- AsCuPd$_{5}$ in P4/mmm, neutral vacant palladium site ($\mathrm{Va_{Pd}}$) (11-fold site), 28 atoms per supercell, pure elements as reference: PBEsol defect formation energy 1.2 eV
- Ga$_{4}$Ni$_{3}$RuY$_{2}$ in P$\bar{4}$m2, neutral vacant gallium site ($\mathrm{Va_{Ga}}$) (site 1 of 3), 30 atoms per supercell, pure elements as reference: optB88-vdW (remark: doubtful: it includes the strain energy of another functional's geometry) defect formation energy 0.8 eV